First-principles data

## substrate-free Hf₀.₅Zr₀.₅O₂ film 6 cation layers thick, cut parallel to the (1̄11) plane of the monoclinic P21/c crystal, Hf/Zr alternating plane by plane, clean surfaces, 2 substitutional In at Hf sites with 1 O vacancy in a 44 Å² lateral cell, dopants in the second cation layer from the surface
one-shot HSE06 on r2SCAN+rVV10 orbitals and geometries results
remark: the same calculation in r2SCAN+rVV10 missed its lab check; includes a move of the O vacancy to the surface
E(In at site) − E(In at mid-film), negative if favorable: -0.260 eV per In